[HSE06-D3(BJ)//r²SCAN+rVV10] otherwise clean GaAs(111)A-2×2, reaction H* → H(g) (desorption of a radical) at a surface Ga atom, a neighbouring As bears nothing, 1.66 nm² cell (remark: not checked against measurements): energy cost of desorption = 1.53 eV
[r²SCAN+rVV10] otherwise clean InP(001)-2×4 with mixed dimers, reaction H* → H(g) (desorption of a radical) at a surface In atom, a neighbouring P bears nothing, 2.77 nm² cell (remark: not checked against measurements): energy cost of desorption = 1.53 eV
[ωB97M-V//r²SCAN+rVV10] 4H-SiC(0001):H, reaction H* → H(g) (desorption of a radical) at a surface Si atom, 0.98 nm² surface cell (remark: not checked against measurements): energy cost of desorption = 4.18 eV
[rev-vdW-DF2//r²SCAN+rVV10] otherwise hydrogen-covered InN(0001) surface, reaction CH3* → CH3(g) (desorption of a radical) at a surface In atom, H adatoms at 0.75 per surface atom, one of them on an adjacent In, 1.30 nm² cell (remark: not checked against measurements): energy cost of desorption = 2.22 eV
[RPBE//r²SCAN+rVV10] otherwise hydrogen-covered AlN(0001) surface, reaction C2H5* → C2H5(g) (desorption of a radical) at a surface Al atom, H adatoms at 0.75 per surface atom, one of them on an adjacent Al, 1.00 nm² cell (remark: not checked against measurements): energy cost of desorption = 2.84 eV
[rev-vdW-DF2//r²SCAN+rVV10] GaN (0001) growth surface, 2×2, with N adatoms and H surface coverage, reaction H* → H(g) (desorption of a radical) at a surface N adatom, 1.05 nm² surface cell (remark: not checked against measurements): energy cost of desorption = 4.93 eV
[RPBE//r²SCAN+rVV10] otherwise bare GaSb(110), reaction H* → H(g) (desorption of a radical) at a surface Ga atom, next to an unterminated Sb atom, 1.58 nm² supercell (remark: not checked against measurements): energy cost of desorption = 1.70 eV